First-principles data

## ordered BaSe0.25S0.75 [Cmmm]
HSE06 results
calculated energy gap: 3.0 eV